* OH-terminated α-cristobalite SiO₂(101) bearing 4.9 single Si–OH groups per square nanometer, N atom (in C6H18N3O3Sn; bonded to 2 C and Sn; accepting an H bond from O; one of 3 alike) of the adsorbed product of the step O-Sn(NMe2)3* + O3 → O-Sn(NMe2)2(NMeCH2-OOOH)* (earlier: Sn(NMe2)4 binds at O-H and loses NMe2 as HNMe2), coverage 0.61 per nm²: r²SCAN on r²SCAN+rVV10 geometries (remark: the product may have lower forms) Bader effective charge of nitrogen in the ground state -1.28 e, Bader charge on core-ionised N, counting the hole's positive charge -1.19 e, core-hole-induced increase in the adsorbate's Bader electron count (overestimates CT) 0.14, highest minus lowest initial-state N 1s core-level shift (CLS) among like atoms 0.14 eV
* hydroxylated monoclinic ZrO₂(-111) surface (4.5 bridging OH/nm²), N atom (in C6H18N3Zr; bonded to 2 C and Zr) of the adsorbed product of the step O-H* + Zr(NMe2)4 → O-Zr(NMe2)3* + HNMe2, coverage 0.75 per nm²: r²SCAN on r²SCAN+rVV10 geometries (remark: the product may have lower forms) Bader effective charge of nitrogen in the ground state -1.31 e, Bader charge on core-ionised N, counting the hole's positive charge -1.21 e, core-hole-induced increase in the adsorbate's Bader electron count (overestimates CT) 0.22
* NH₂/NH-terminated a-Si₃N₄ (4.3 NH₂ nm⁻², 4.3 NH nm⁻²), N atom (bonded to 2 C and Ti, and to Si of the surface) of intact adsorbed Ti(NMe2)4, coverage 0.86 per nm²: r²SCAN on r²SCAN+rVV10 geometries (remark: one small patch, and a learned potential made the glass; the surface is metastable, as it has a lower form; partly dissociated, with a bond stretched by over 18%; a bond of the surface opens) Bader effective charge of nitrogen in the ground state -1.51 e, Bader charge on core-ionised N, counting the hole's positive charge -1.32 e, core-hole-induced increase in the adsorbate's Bader electron count (overestimates CT) 0.17
* bare Ir(111) surface, N atom (in C9H17N2Zr; bonded to 2 C and Zr, and to Ir of the surface; one of 2 alike) of reacted ZrCp(NMe2)3 (split into C9H17N2Zr (on Ir) and C2H6N (on Ir)), coverage 0.98 per nm²: r²SCAN on r²SCAN+rVV10 geometries (remark: other products may be lower) Bader effective charge of nitrogen in the ground state -1.17 e, Bader charge on core-ionised N, counting the hole's positive charge -1.17 e, core-hole-induced increase in the adsorbate's Bader electron count (overestimates CT) 0.72
* wurtzite AlN (P6₃mc, No. 186), Vac_N, charge +1, atom: N with 4 Al at 1.86 to 1.92 Å, 3.1 Å from the defect: DFT-r2SCAN (remark: the vacancy's electrons may be shared out unevenly) ground-state partial charge on nitrogen from Bader analysis -2.40 e, change in N Bader charge relative to the perfect crystal 0.00 e
* bare Mo(110) surface, N atom (bonded to 2 C and Si, and to Mo of the surface) of intact adsorbed SiMe3(NMe2), coverage 0.89 per nm²: r²SCAN on r²SCAN+rVV10 geometries (remark: at best metastable, as a reacted form is lower) Bader effective charge of nitrogen in the ground state -1.46 e, Bader charge on core-ionised N, counting the hole's positive charge -1.32 e, core-hole-induced increase in the adsorbate's Bader electron count (overestimates CT) 0.43
* hydroxylated monoclinic HfO2(-111), with 2.3 terminal OH and 2.3 bridging OH per nm², N atom (bonded to 2 C) of intact adsorbed 1,2,4-triazole, coverage 0.76 per nm²: r²SCAN on r²SCAN+rVV10 geometries Bader effective charge of nitrogen in the ground state -1.25 e, Bader charge on core-ionised N, counting the hole's positive charge -1.10 e, core-hole-induced increase in the adsorbate's Bader electron count (overestimates CT) 0.12
* bare Cu(111), N atom (bonded to N and 2 C, and to Cu of the surface) of intact adsorbed Me2NNH2, coverage 1.14 per nm²: r²SCAN on r²SCAN+rVV10 geometries (remark: the hole is probably overscreened in this small cell) Bader charge on core-ionised N, counting the hole's positive charge -0.85 e, core-hole-induced increase in the adsorbate's Bader electron count (overestimates CT) 0.45
* wurtzite GaN (P6₃mc, No. 186), Oᵢ, charge 0, atom: N with 1 O at 1.46 Å and 3 Ga at 1.89 to 2.11 Å, 1.5 Å from the defect: DFT-r2SCAN ground-state partial charge on nitrogen from Bader analysis -0.96 e, change in N Bader charge relative to the perfect crystal 0.65 e
* Co (P6₃/mmc, No. 194), brittle cleavage on a (0001) plane containing an interstitial nitrogen layer, 4.78 N per nm² or 1 per 4 primitive cells of the plane, neutral cell, cut between atomic planes 1.98 Å apart, with N in the crystal before cleaving: DFT-PBEsol N Bader charge -1.12 e, shortest N-Co interatomic distance 1.824 Å, local magnetic moment on N 0.01 μ_B, expansion perpendicular to the sheet 0.19 Å
* 4H-SiC (P63mc), interstitial N, 4H polytype, charge +1, on the C site with 4 Si at 1.88 to 1.90 Å, atom: N with 1 C at 1.33 Å and 2 Si at 1.73 to 1.77 Å, part of the defect: DFT-r2SCAN ground-state partial charge on nitrogen from Bader analysis -1.96 e
* bare Rh(111) surface, N atom (bonded to O and N, and to Rh of the surface) of intact adsorbed N2O, coverage 1.01 per nm²: r²SCAN on r²SCAN+rVV10 geometries (remark: at best metastable, as a reacted form is lower) Bader effective charge of nitrogen in the ground state 0.20 e, Bader charge on core-ionised N, counting the hole's positive charge -0.26 e, core-hole-induced increase in the adsorbate's Bader electron count (overestimates CT) 1.02